According to rigid-ion Morse (force field), BaCaGe2O6 in Fm-3m (remark: without LO-TO splitting) has a highest Γ-point phonon frequency of 884 cm⁻¹.